| formula | space group | theory | result |
|---|---|---|---|
| monoclinic GeBrCl | Pc, #7 | optB86b-vdW | density 3.72 g/cm³; energy above competing phases 29 meV/atom |
| cubic copper vanadium selenide | P-43m, #215 | r²SCAN, averaged at 300 K | mean hole mass 0.76 mₑ |